zinc-blende indium phosphide, substitutional Co impurity at the In site, charge -1, 3 unpaired electrons, no free-carrier scattering, 1e20 defects/cm³ | PBEsol (partly with r²SCAN force constants) + T-matrix and Boltzmann transport (remark: the same calculation in r2SCAN missed its lab check on dopants that give free carriers; the defect's scattering is probably a little low; leaves out scattering by the defect's spin or reorientation) | mean phonon-defect scattering rate from the force-constant change alone (0.5 THz): 0.013 ns⁻¹ | mean phonon-defect scattering rate from the force-constant change alone (1 THz): 0.47 ns⁻¹ | mean phonon-defect scattering rate from the force-constant change alone (1.5 THz): 7.8 ns⁻¹ | mean phonon-defect scattering rate from the force-constant change alone (2 THz): 44 ns⁻¹ | mean phonon-defect scattering rate from the force-constant change alone (3 THz): 9.5 ns⁻¹
4H-silicon carbide, substitutional Ge impurity at the C site, 4H polytype, hexagonal (h) C site, neutral, 1e20 defects/cm³ | r²SCAN + T-matrix and Boltzmann transport (remark: this method missed its lab check) | mean phonon-defect scattering rate from the force-constant change alone (2 THz): 0.068 ns⁻¹ | mean phonon-defect scattering rate from the force-constant change alone (3 THz): 0.35 ns⁻¹ | mean phonon-defect scattering rate from the force-constant change alone (4 THz): 1.2 ns⁻¹ | mean phonon-defect scattering rate from the force-constant change alone (6 THz): 8.9 ns⁻¹ | mean phonon-defect scattering rate from the force-constant change alone (8 THz): 99 ns⁻¹ | mean phonon-defect scattering rate from the force-constant change alone (12 THz): 72 ns⁻¹
wurtzite aluminum nitride, substitutional Li impurity at the Al site, neutral, 2 unpaired electrons, 1e20 defects/cm³ | PBEsol (partly with r²SCAN force constants) + T-matrix and Boltzmann transport (remark: the same calculation in r2SCAN missed its lab check; leaves out scattering by the defect's spin or reorientation; the change in the bonds probably reaches beyond the atoms calculated; rough, as its electronic state depends on the k-points; sensitive to a small gap between the defect's levels) | mean phonon-defect scattering rate from the force-constant change alone (2 THz): 1.9 ns⁻¹ | mean phonon-defect scattering rate from the force-constant change alone (3 THz): 11 ns⁻¹ | mean phonon-defect scattering rate from the force-constant change alone (4 THz): 83 ns⁻¹ | mean phonon-defect scattering rate from the force-constant change alone (6 THz): 190 ns⁻¹ | mean phonon-defect scattering rate from the force-constant change alone (8 THz): 170 ns⁻¹ | mean phonon-defect scattering rate from the force-constant change alone (12 THz): 160 ns⁻¹
rutile tin dioxide (P42/mnm, no. 136), substitutional Pt impurity at the Sn site, neutral, 1e20 defects/cm³ | HSE06 (partly with r²SCAN force constants) + T-matrix and Boltzmann transport (remark: the same calculation in r2SCAN missed its lab check) | mean phonon-defect scattering rate from the force-constant change alone (1.5 THz): 0.25 ns⁻¹ | mean phonon-defect scattering rate from the force-constant change alone (2 THz): 0.87 ns⁻¹ | mean phonon-defect scattering rate from the force-constant change alone (3 THz): 9.6 ns⁻¹ | mean phonon-defect scattering rate from the force-constant change alone (4 THz): 30 ns⁻¹ | mean phonon-defect scattering rate from the force-constant change alone (6 THz): 34 ns⁻¹ | mean phonon-defect scattering rate from the force-constant change alone (8 THz): 59 ns⁻¹
zinc-blende Ge0.5Si0.5 (F-43m, no. 216), substitutional Nb impurity at the Ge site, ordered model, charge -1, 2 unpaired electrons, no free-carrier scattering, 1e20 defects/cm³ | r²SCAN + T-matrix and Boltzmann transport (remark: this method missed its lab check on dopants that give free carriers; leaves out scattering by the defect's spin or reorientation; the real, disordered material conducts heat much less well) | mean phonon-defect scattering rate from the force-constant change alone (0.5 THz): 0.034 ns⁻¹ | mean phonon-defect scattering rate from the force-constant change alone (1 THz): 0.57 ns⁻¹ | mean phonon-defect scattering rate from the force-constant change alone (1.5 THz): 3.4 ns⁻¹ | mean phonon-defect scattering rate from the force-constant change alone (2 THz): 17 ns⁻¹ | mean phonon-defect scattering rate from the force-constant change alone (3 THz): 130 ns⁻¹ | mean phonon-defect scattering rate from the force-constant change alone (4 THz): 67 ns⁻¹
α-Al2O3 (R-3c), P on O's site, neutral, 1 unpaired electron, 1e20 defects/cm³ | PBEsol (partly with r²SCAN force constants) + T-matrix and Boltzmann transport (remark: the same calculation in r2SCAN missed its lab check; leaves out scattering by the defect's spin or reorientation) | mean phonon-defect scattering rate from the force-constant change alone (2 THz): 1.4 ns⁻¹ | mean phonon-defect scattering rate from the force-constant change alone (3 THz): 8.4 ns⁻¹ | mean phonon-defect scattering rate from the force-constant change alone (4 THz): 40 ns⁻¹ | mean phonon-defect scattering rate from the force-constant change alone (6 THz): 190 ns⁻¹ | mean phonon-defect scattering rate from the force-constant change alone (8 THz): 170 ns⁻¹ | mean phonon-defect scattering rate from the force-constant change alone (12 THz): 190 ns⁻¹
zinc-blende boron phosphide (F-43m, no. 216), substitutional S impurity at the P site, charge +1, no free-carrier scattering, 1e20 defects/cm³ | r²SCAN + T-matrix and Boltzmann transport (remark: this method missed its lab check on dopants that give free carriers) | mean phonon-defect scattering rate from the force-constant change alone (1.5 THz): 0.0021 ns⁻¹ | mean phonon-defect scattering rate from the force-constant change alone (2 THz): 0.0065 ns⁻¹ | mean phonon-defect scattering rate from the force-constant change alone (3 THz): 0.033 ns⁻¹ | mean phonon-defect scattering rate from the force-constant change alone (4 THz): 0.11 ns⁻¹ | mean phonon-defect scattering rate from the force-constant change alone (6 THz): 0.62 ns⁻¹ | mean phonon-defect scattering rate from the force-constant change alone (8 THz): 2.9 ns⁻¹
zinc-blende gallium phosphide (F-43m, no. 216), substitutional Ge impurity at the Ga site, charge +1, no free-carrier scattering, 1e20 defects/cm³ | PBEsol (partly with r²SCAN force constants) + T-matrix and Boltzmann transport (remark: the same calculation in r2SCAN missed its lab check on dopants that give free carriers; the defect's scattering is probably a little low) | mean phonon-defect scattering rate from the force-constant change alone (0.5 THz): 0.00065 ns⁻¹ | mean phonon-defect scattering rate from the force-constant change alone (1 THz): 0.011 ns⁻¹ | mean phonon-defect scattering rate from the force-constant change alone (1.5 THz): 0.067 ns⁻¹ | mean phonon-defect scattering rate from the force-constant change alone (2 THz): 0.56 ns⁻¹ | mean phonon-defect scattering rate from the force-constant change alone (3 THz): 12 ns⁻¹
zinc-blende gallium arsenide, substitutional Si impurity at the Ga site, charge +1, no free-carrier scattering, 1e20 defects/cm³ | PBEsol (partly with r²SCAN force constants) + T-matrix and Boltzmann transport (remark: the same calculation in r2SCAN missed its lab check on dopants that give free carriers; the defect's scattering is probably a little low) | mean phonon-defect scattering rate from the force-constant change alone (0.5 THz): 0.0021 ns⁻¹ | mean phonon-defect scattering rate from the force-constant change alone (1 THz): 0.042 ns⁻¹ | mean phonon-defect scattering rate from the force-constant change alone (1.5 THz): 0.75 ns⁻¹ | mean phonon-defect scattering rate from the force-constant change alone (2 THz): 7.5 ns⁻¹ | mean phonon-defect scattering rate from the force-constant change alone (3 THz): 26 ns⁻¹ | mean phonon-defect scattering rate from the force-constant change alone (4 THz): 1.2 ns⁻¹
indium gallium zinc oxide (R3m, no. 160), substitutional B impurity at the Ga site, ordered model, neutral, 1e20 defects/cm³ | PBEsol (partly with r²SCAN force constants) + T-matrix and Boltzmann transport (remark: the same calculation in r2SCAN missed its lab check; the real, disordered material conducts heat much less well) | mean phonon-defect scattering rate from the force-constant change alone (0.5 THz): 0.022 ns⁻¹ | mean phonon-defect scattering rate from the force-constant change alone (1 THz): 0.28 ns⁻¹ | mean phonon-defect scattering rate from the force-constant change alone (1.5 THz): 1.7 ns⁻¹ | mean phonon-defect scattering rate from the force-constant change alone (2 THz): 13 ns⁻¹ | mean phonon-defect scattering rate from the force-constant change alone (3 THz): 58 ns⁻¹ | mean phonon-defect scattering rate from the force-constant change alone (4 THz): 77 ns⁻¹
rock-salt magnesium oxide, interstitial B atom, charge +3, no free-carrier scattering, 1e20 defects/cm³ | PBEsol (partly with r²SCAN force constants) + T-matrix and Boltzmann transport (remark: the same calculation in r2SCAN missed its lab check on dopants that give free carriers; the defect's scattering is probably a little low) | mean phonon-defect scattering rate from the force-constant change alone (2 THz): 8.1 ns⁻¹ | mean phonon-defect scattering rate from the force-constant change alone (3 THz): 40 ns⁻¹ | mean phonon-defect scattering rate from the force-constant change alone (4 THz): 110 ns⁻¹ | mean phonon-defect scattering rate from the force-constant change alone (6 THz): 250 ns⁻¹ | mean phonon-defect scattering rate from the force-constant change alone (8 THz): 230 ns⁻¹ | mean phonon-defect scattering rate from the force-constant change alone (12 THz): 300 ns⁻¹
cubic boron arsenide (F-43m, no. 216), substitutional Ru impurity at the B site, charge +1, no free-carrier scattering, 1e20 defects/cm³ | HSE06 (partly with r²SCAN force constants) + T-matrix and Boltzmann transport (remark: the same calculation in r2SCAN missed its lab check on dopants that give free carriers; from a small supercell, whose images affect the defect strongly) | mean phonon-defect scattering rate from the force-constant change alone (1.5 THz): 0.15 ns⁻¹ | mean phonon-defect scattering rate from the force-constant change alone (2 THz): 0.49 ns⁻¹ | mean phonon-defect scattering rate from the force-constant change alone (3 THz): 4.0 ns⁻¹ | mean phonon-defect scattering rate from the force-constant change alone (4 THz): 110 ns⁻¹ | mean phonon-defect scattering rate from the force-constant change alone (6 THz): 59 ns⁻¹ | mean phonon-defect scattering rate from the force-constant change alone (8 THz): 25 ns⁻¹
β-gallium oxide (C2/m, no. 12), substitutional Zn impurity at the Ga site, tetrahedral Ga site, charge -1, no free-carrier scattering, 1e20 defects/cm³ | r²SCAN + T-matrix and Boltzmann transport (remark: this method missed its lab check on dopants that give free carriers; the defect's scattering is probably a little low; the longest shear waves are probably too slow) | mean phonon-defect scattering rate from the force-constant change alone (1 THz): 0.086 ns⁻¹
diamond-cubic germanium, substitutional Zr, neutral, Zr relaxed off the site, 1e20 defects/cm³ | PBEsol (partly with r²SCAN force constants) + T-matrix and Boltzmann transport (remark: the same calculation in r2SCAN missed its lab check; from a small supercell, whose images affect the defect strongly; the host's gap nearly or wholly closes in this functional) | mean phonon-defect scattering rate from the force-constant change alone (0.5 THz): 0.19 ns⁻¹ | mean phonon-defect scattering rate from the force-constant change alone (1 THz): 4.1 ns⁻¹ | mean phonon-defect scattering rate from the force-constant change alone (1.5 THz): 79 ns⁻¹ | mean phonon-defect scattering rate from the force-constant change alone (2 THz): 100 ns⁻¹ | mean phonon-defect scattering rate from the force-constant change alone (3 THz): 73 ns⁻¹ | mean phonon-defect scattering rate from the force-constant change alone (4 THz): 84 ns⁻¹
wurtzite zinc oxide, substitutional Cd impurity at the Zn site, neutral, 1e20 defects/cm³ | PBEsol (partly with r²SCAN force constants) + T-matrix and Boltzmann transport (remark: the same calculation in r2SCAN missed its lab check; the longest shear waves are probably too slow) | mean phonon-defect scattering rate from the force-constant change alone (0.5 THz): 0.018 ns⁻¹ | mean phonon-defect scattering rate from the force-constant change alone (1 THz): 0.25 ns⁻¹
monoclinic HfO2 (P21/c), interstitial Li, charge +1, no free-carrier scattering, 1e20 defects/cm³ | HSE06 (partly with r²SCAN force constants) + T-matrix and Boltzmann transport (remark: the same calculation in r2SCAN missed its lab check on dopants that give free carriers; the defect's scattering is probably a little low; the host's anharmonic force constants fit less well than usual; rough, as an atom is too loosely held to be harmonic) | mean phonon-defect scattering rate from the force-constant change alone (1.5 THz): 0.81 ns⁻¹ | mean phonon-defect scattering rate from the force-constant change alone (2 THz): 3.1 ns⁻¹ | mean phonon-defect scattering rate from the force-constant change alone (3 THz): 31 ns⁻¹ | mean phonon-defect scattering rate from the force-constant change alone (4 THz): 34 ns⁻¹ | mean phonon-defect scattering rate from the force-constant change alone (6 THz): 60 ns⁻¹ | mean phonon-defect scattering rate from the force-constant change alone (8 THz): 62 ns⁻¹
diamond cubic silicon, substitutional Zn, neutral, 2 unpaired electrons, 1e20 defects/cm³ | HSE06 (partly with r²SCAN force constants) + T-matrix and Boltzmann transport (remark: the same calculation in r2SCAN missed its lab check; leaves out scattering by the defect's spin or reorientation; rough, as its electronic state depends on the k-points) | mean phonon-defect scattering rate from the force-constant change alone (1 THz): 0.33 ns⁻¹ | mean phonon-defect scattering rate from the force-constant change alone (1.5 THz): 2.0 ns⁻¹ | mean phonon-defect scattering rate from the force-constant change alone (2 THz): 8.2 ns⁻¹ | mean phonon-defect scattering rate from the force-constant change alone (3 THz): 130 ns⁻¹ | mean phonon-defect scattering rate from the force-constant change alone (4 THz): 160 ns⁻¹ | mean phonon-defect scattering rate from the force-constant change alone (6 THz): 100 ns⁻¹
diamond (carbon), substitutional Sc, charge +1, no free-carrier scattering, 1e20 defects/cm³ | r²SCAN + T-matrix and Boltzmann transport (remark: this method missed its lab check on dopants that give free carriers; rough, as its electronic state depends on the k-points) | mean phonon-defect scattering rate from the force-constant change alone (4 THz): 1.1 ns⁻¹ | mean phonon-defect scattering rate from the force-constant change alone (6 THz): 48 ns⁻¹ | mean phonon-defect scattering rate from the force-constant change alone (8 THz): 29 ns⁻¹ | mean phonon-defect scattering rate from the force-constant change alone (12 THz): 180 ns⁻¹ | mean phonon-defect scattering rate from the force-constant change alone (16 THz): 190 ns⁻¹ | mean phonon-defect scattering rate from the force-constant change alone (24 THz): 140 ns⁻¹
cubic aluminum phosphide, substitutional Sb impurity at the P site, neutral, 1e20 defects/cm³ | HSE06 (partly with r²SCAN force constants) + T-matrix and Boltzmann transport (remark: the same calculation in r2SCAN missed its lab check) | mean phonon-defect scattering rate from the force-constant change alone (1 THz): 0.011 ns⁻¹ | mean phonon-defect scattering rate from the force-constant change alone (1.5 THz): 0.071 ns⁻¹ | mean phonon-defect scattering rate from the force-constant change alone (2 THz): 0.32 ns⁻¹ | mean phonon-defect scattering rate from the force-constant change alone (3 THz): 4.3 ns⁻¹ | mean phonon-defect scattering rate from the force-constant change alone (4 THz): 30 ns⁻¹ | mean phonon-defect scattering rate from the force-constant change alone (6 THz): 28 ns⁻¹
alpha-gallium nitride, substitutional Fe impurity at the Ga site, charge +1, 4 unpaired electrons, no free-carrier scattering, 1e20 defects/cm³ | r²SCAN + T-matrix and Boltzmann transport (remark: this method missed its lab check on dopants that give free carriers; the defect's scattering is probably a little low; leaves out scattering by the defect's spin or reorientation; sensitive to a small gap between the defect's levels) | mean phonon-defect scattering rate from the force-constant change alone (1 THz): 0.17 ns⁻¹ | mean phonon-defect scattering rate from the force-constant change alone (1.5 THz): 0.87 ns⁻¹ | mean phonon-defect scattering rate from the force-constant change alone (2 THz): 2.8 ns⁻¹ | mean phonon-defect scattering rate from the force-constant change alone (3 THz): 13 ns⁻¹ | mean phonon-defect scattering rate from the force-constant change alone (4 THz): 24 ns⁻¹ | mean phonon-defect scattering rate from the force-constant change alone (6 THz): 33 ns⁻¹
c-boron nitride, substitutional Mg impurity at the B site, charge -1, no free-carrier scattering, 1e20 defects/cm³ | r²SCAN + T-matrix and Boltzmann transport (remark: this method missed its lab check on dopants that give free carriers; the defect's scattering is probably a little low) | mean phonon-defect scattering rate from the force-constant change alone (3 THz): 0.17 ns⁻¹ | mean phonon-defect scattering rate from the force-constant change alone (4 THz): 0.58 ns⁻¹ | mean phonon-defect scattering rate from the force-constant change alone (6 THz): 3.7 ns⁻¹ | mean phonon-defect scattering rate from the force-constant change alone (8 THz): 19 ns⁻¹ | mean phonon-defect scattering rate from the force-constant change alone (12 THz): 230 ns⁻¹ | mean phonon-defect scattering rate from the force-constant change alone (16 THz): 130 ns⁻¹
zinc-blende aluminum arsenide, substitutional La impurity at the Al site, neutral, 1e20 defects/cm³ | HSE06 (partly with r²SCAN force constants) + T-matrix and Boltzmann transport (remark: the same calculation in r2SCAN missed its lab check; from a small supercell, whose images affect the defect strongly) | mean phonon-defect scattering rate from the force-constant change alone (0.5 THz): 0.25 ns⁻¹ | mean phonon-defect scattering rate from the force-constant change alone (1 THz): 9.0 ns⁻¹ | mean phonon-defect scattering rate from the force-constant change alone (1.5 THz): 430 ns⁻¹ | mean phonon-defect scattering rate from the force-constant change alone (2 THz): 68 ns⁻¹ | mean phonon-defect scattering rate from the force-constant change alone (3 THz): 75 ns⁻¹ | mean phonon-defect scattering rate from the force-constant change alone (4 THz): 58 ns⁻¹
β-silicon nitride (P63/m, no. 176), substitutional Nb impurity at the Si site, charge +1, no free-carrier scattering, 1e20 defects/cm³ | r²SCAN + T-matrix and Boltzmann transport (remark: this method missed its lab check on dopants that give free carriers; the defect's scattering is probably a little low; this method makes the pure crystal's conductivity far too high) | mean phonon-defect scattering rate from the force-constant change alone (2 THz): 0.82 ns⁻¹ | mean phonon-defect scattering rate from the force-constant change alone (3 THz): 9.8 ns⁻¹ | mean phonon-defect scattering rate from the force-constant change alone (4 THz): 15 ns⁻¹ | mean phonon-defect scattering rate from the force-constant change alone (6 THz): 95 ns⁻¹ | mean phonon-defect scattering rate from the force-constant change alone (8 THz): 100 ns⁻¹ | mean phonon-defect scattering rate from the force-constant change alone (12 THz): 79 ns⁻¹
bixbyite indium oxide, substitutional S impurity at the O site, neutral, 1e20 defects/cm³ | HSE06 (partly with r²SCAN force constants) + T-matrix and Boltzmann transport (remark: the same calculation in r2SCAN missed its lab check) | mean phonon-defect scattering rate from the force-constant change alone (0.5 THz): 0.020 ns⁻¹ | mean phonon-defect scattering rate from the force-constant change alone (1 THz): 0.32 ns⁻¹ | mean phonon-defect scattering rate from the force-constant change alone (1.5 THz): 1.8 ns⁻¹ | mean phonon-defect scattering rate from the force-constant change alone (2 THz): 7.5 ns⁻¹ | mean phonon-defect scattering rate from the force-constant change alone (3 THz): 51 ns⁻¹ | mean phonon-defect scattering rate from the force-constant change alone (4 THz): 54 ns⁻¹